With HISS, we obtain for $\mathrm{Cd_{Pd}}$ (next to 6 Al and 7 Pd) in Pd$_5$Al$_3$ (Pbam, No. 55) (5% Cd substitution) an electronic density of states near the Fermi level (within about 0.4 eV) of 0.265 states/eV per atom.